{"formula": "TaRuRh2", "sg": "#123", "case": "neutral Rh antisite on the Ta site (RhTa), 32-site supercell, all Δμ = 0 relative to the elemental phases", "xc": "PBEsol", "ΔEf [eV]": 2.6}
{"formula": "Zn6SSe5", "sg": "#25", "case": "neutral vacant Se site (VSe) (site 3 of 3), 24-site supercell, all Δμ = 0 relative to the elemental phases", "xc": "r2SCAN+D3(BJ)", "ΔEf [eV]": 4.0}
{"formula": "Cd2Hg2STe3", "sg": "#25", "case": "neutral Cu interstitial (Cu_i), 32-site supercell, all Δμ = 0 relative to the elemental phases", "xc": "HSE06", "remark": "doubtful: it includes the strain energy of another functional's geometry", "ΔEf [eV]": 1.4}
{"formula": "Hf2Se3", "sg": "#148", "case": "neutral H interstitial (H_i), in the selenium-rich limit, using a cell of 30 atoms", "xc": "r2SCAN-L", "remark": "doubtful: it includes the strain energy of another functional's geometry", "ΔEf [eV]": 0.2}